| compound | symmetry | system | theory | remark | surface energy [J m-2] |
|---|---|---|---|---|---|
| Sc3Ni2Zn3 | Cmcm | (021) surface, no spin | r2SCAN | - | 1.46 |
| YFe2Si2 | I4/mmm | (105) surface | r2SCAN | - | 1.83 |
| ScInS3(001) slab | I4_1/amd | - | r2SCAN | - | 0.41 |
| Mg2Au3Ga(11-20) slab | P-3m1 | - | r2SCAN | - | 0.78 |
| Ga4SbAs3(331) slab | P-43m | - | r2SCAN | - | 0.79 |
| LaZnSbO(103) slab | P4/nmm | - | r2SCAN | may be polar | 0.72 |
| MgRhSb(100) slab | F-43m | - | PBEsol | - | 1.29 |
| Mg2Ga(10-10) slab | P-62c | - | r2SCAN | - | 0.77 |
| CrN2 | P63/mmc | (0001) surface, no spin | r2SCAN | - | 3.23 |
| ZrPdSn | F-43m | (311) surface | r2SCAN | may be polar | 1.89 |
| KZnP(11-24) slab | P6_3/mmc | - | r2SCAN | - | 0.52 |
| Zn2TeS(11-3) slab | Cm | - | r2SCAN | - | 0.36 |
| MnB4 | Im-3m | (321) surface, no spin | r2SCAN | - | 0.32 |
| KAg9Zn2(310) slab | I4_1/amd | - | r2SCAN | - | 0.77 |
| Sr2MgTeO6(10-1) slab | C2/m | - | r2SCAN | - | 1.42 |
| NiRh3Zn4(111) slab | P4/mmm | NSP calculation | r2SCAN | - | 2.04 |
| Sr3Au8(107) slab | Immm | - | r2SCAN | perhaps lowered by a distortion | 0.64 |
| MnFeCo2 | P4/mmm | (111) surface | r2SCAN | - | 2.64 |
| Cs2Hg3I8(010) slab | Cm | - | r2SCAN | perhaps lowered by a distortion | 0.07 |
| Ba2CrO5 | C2/m | (310) surface, no spin | r2SCAN | - | 0.37 |
| SrCu3Sn4O12 | Im-3 | (310) surface | r2SCAN | may be polar | 1.59 |
| CaNi4In6(30-31) slab | P-6m2 | NSP calculation | r2SCAN | - | 0.98 |
| AgSbTe | C2/m | (101) surface | r2SCAN+rVV10 | perhaps lowered by a distortion | 0.36 |
| L12 Mn3Ge(100) slab | - | - | r2SCAN | - | 1.53 |